Simulation summary

When polar orthorhombic (Pca21) HfO2 with Si on 6.25% of the cation sites and Ti on 6.25% of the cation sites (stress-free, one quasi-random Hf28Si2Ti2O64 cell) is calculated with r2SCAN+rVV10 (remark: the polar phase is strongly distorted), the cell volume divided by the number of cation sites is 33.05 Å^3 and the mean polar shift of the anions from ideal fluorite positions is 0.156 angstrom.

We ran r2SCAN+rVV10 on wurtzite-type Zn<sub>0.67</sub>Mg<sub>0.33</sub>O substituted with sodium on 8.33% of the cation sites and compensating oxygen vacancies on 4.17% of the oxygen sites (unstressed, one Zn<sub>28</sub>Mg<sub>16</sub>Na<sub>4</sub>O<sub>46</sub> SQS, +P to −P along the lowest unconstrained path located, 48 f.u. switched) and found that its transition-state cell volume normalized per cation site is 23.19 Å^3, its c/a ratio at the saddle point is 1.354 and its theoretical band gap (at the transition state) is 1.6 eV.

When (Zn, Sn) co-doped layered hexagonal GaN with 16.7% Zn and 16.7% Sn on the cation sites, layers held flat (fully relaxed Ga<sub>32</sub>Zn<sub>8</sub>Sn<sub>8</sub>N<sub>48</sub> supercell, one special quasi-random structure) is calculated with r2SCAN+rVV10, the cell volume divided by the number of cation sites is 23.53 Å^3 and the axial ratio is 1.419.

We ran r2SCAN+rVV10 on La/H co-doped o-Hf<sub>0.5</sub>Zr<sub>0.5</sub>O<sub>2</sub> (nonpolar Pbcn, La on 6.25% of cation sites, H on 3.12% of anion sites) (fully relaxed Hf<sub>15</sub>Zr<sub>15</sub>La<sub>2</sub>O<sub>62</sub>H<sub>2</sub> supercell, one special quasi-random structure) and found that its cell volume divided by the number of cation sites is 36.73 Å^3.

We ran r2SCAN+rVV10 on Y-doped antipolar orthorhombic Pbca HfO<sub>2</sub> with 12.5% Y on the cation sites and 3.12% charge-compensating O vacancies on the O sites (in-plane lattice fixed to the polar phase's (001) plane at +2% biaxial strain, most stable orientation of this phase, one Hf<sub>28</sub>Y<sub>4</sub>O<sub>62</sub> special quasirandom structure) and found that its cell volume divided by the number of cation sites is 34.35 Å^3 and its mean biaxial stress (tension positive) is 5.9 GPa.

We ran r2SCAN+rVV10 on Na/Sc co-doped rocksalt ZnO with 25% Na and 25% Sc on the cation sites (fully relaxed Zn<sub>24</sub>Na<sub>12</sub>Sc<sub>12</sub>O<sub>48</sub> supercell, one special quasi-random structure) and found that its cell volume divided by the number of cation sites is 20.88 Å^3.

When Al,Cl-codoped polar orthorhombic ZrO<sub>2</sub> (Pca2₁) with Al on 3.12% of cation sites and Cl on 1.56% of anion sites (zero stress, single Zr<sub>31</sub>AlO<sub>63</sub>Cl SQS, homogeneous polarization switching via Pbcm, O ions crossing the cation planes) is calculated with r2SCAN+rVV10, the transition-state cell volume normalized per cation site is 33.15 Å^3 and the theoretical band gap (at the transition state) is 4.3 eV.

When tetragonal (P42/nmc) HfO2 with La on 6.25% of the cation sites and P on 6.25% of the cation sites (stress-free, one quasi-random Hf28La2P2O64 cell) is calculated with r2SCAN+rVV10 (remark: the tetragonal cell is distorted, and is tetragonal only on average), the cell volume divided by the number of cation sites is 33.75 Å^3.

When Al-doped antipolar orthorhombic Pbca HfO<sub>2</sub> with 12.5% Al on the cation sites and 3.12% charge-compensating O vacancies on the O sites (in-plane lattice fixed to the polar phase's (001) plane at +2% biaxial strain, most stable orientation of this phase, one Hf<sub>28</sub>Al<sub>4</sub>O<sub>62</sub> special quasirandom structure) is calculated with r2SCAN+rVV10, the cell volume divided by the number of cation sites is 33.01 Å^3 and the mean biaxial stress (tension positive) is 8.8 GPa.

When polar orthorhombic (Pca21) ZrO2 with Ba on 6.25% of the cation sites and compensating vacancies on 3.12% of the O sites (clamped to the polar phase's (111) plane at -2% biaxial strain, in its own lowest orientation, one quasi-random Zr30Ba2O62 cell) is calculated with r2SCAN+rVV10, the cell volume divided by the number of cation sites is 33.76 Å^3 and the mean biaxial stress (tension positive) is -7.5 GPa.

When Hf<sub>0.25</sub>Zr<sub>0.75</sub>O<sub>2</sub> (Pca2₁) doped with Ti at 3.12% of the cation sublattice (unstressed, a single quasi-random Zr<sub>24</sub>Hf<sub>7</sub>TiO<sub>64</sub> supercell, uniform P reversal in which polar and spacer layers trade places) is calculated with r2SCAN+rVV10 (remark: another path to the same state is lower), the transition-state cell volume normalized per cation site is 35.91 Å^3 and the theoretical band gap (at the transition state) is 3.9 eV.

We ran r2SCAN+rVV10 on rock-salt Zn<sub>0.67</sub>Mg<sub>0.33</sub>O with 12.5% In substitution and 6.25% compensating cation vacancies (both per cation site) (fully relaxed Zn<sub>23</sub>Mg<sub>16</sub>In<sub>6</sub>O<sub>48</sub> supercell, one special quasi-random structure) and found that its cell volume divided by the number of cation sites is 19.73 Å^3.

When tetragonal (P42/nmc) HfO2 with Gd on 6.25% of the cation sites and compensating vacancies on 1.56% of the O sites (clamped to the polar phase's (001) plane at -1% biaxial strain, in its own lowest orientation, one quasi-random Hf30Gd2O63 cell) is calculated with r2SCAN+rVV10 (remark: the tetragonal cell is distorted, and is tetragonal only on average), the cell volume divided by the number of cation sites is 33.13 Å^3.

We ran r2SCAN+rVV10 on wz-AlN:Ca,Ti with 8.33% Ca and 8.33% Ti as percentages of all cation sites ((0001) film, +1% biaxial strain, one Al<sub>40</sub>Ca<sub>4</sub>Ti<sub>4</sub>N<sub>48</sub> SQS, lowest-barrier unconstrained switching path found, 48 f.u.) and found that its transition-state cell volume normalized per cation site is 22.48 Å^3, its c/a ratio at the saddle point is 1.567 and its theoretical band gap (at the transition state) is 2.1 eV.